Calculated properties

Within PBEsol, the (10-10) surface of Ca2Au6Sb (P-3m1) (11.0 Å film) is found to have a work function Φ of 3.90 eV.

the Pd<sub>8</sub>AgTe<sub>2</sub>(100) surface (#12) (13.8 Å thick film) was studied in r2SCAN, where its surface energy per unit area equals 0.64 J/m².

Within GW (G0W0@r²SCAN), a palladium atom occupying an aluminum lattice site in YAlO<sub>3</sub> (#62) (with 25% palladium) is found to have a calculated energy gap between occupied and unoccupied states of 2.694 eV.

Within PBEsol, Mg<sub>2</sub>Sc<sub>2</sub>Ag<sub>3</sub>Zn (#115) is found to have a density of states within about 0.4 eV of the Fermi energy of 0.576 states/eV per atom.